Simulation summary

| Crystal | Symmetry | Functional | Theoretical band-gap energy [eV] |
|---|---|---|---|
| Ca6AuIn3 | P21/m | r²SCAN | 0.00 |
| C16H13ClO2S | P-1 | HSE06 | 3.48 |
| LiSr4Rh3H12 | Im-3m | HSE06 | 0.00 |
| La2GdSbO7 | Imma | HSE06 | 4.38 |